Computed values

When Na2YAgIBr5 [P1, triclinic] is calculated with r2SCANh (remark: doubtful: it includes the strain energy of another functional's geometry), the energy of mixing ΔE_mix (reference states: Na2YAgI6 and Na2YAgBr6, both in space group R3) is -0.092 meV/atom.

When Na2YAgI5Br [P1, triclinic] is calculated with r²SCAN (remark: doubtful: the cell and its end members may not have kept one structure), the energy of mixing ΔE_mix (reference states: Na2YAgI6 and Na2YAgBr6, both in space group R3) is -4.041 meV/atom.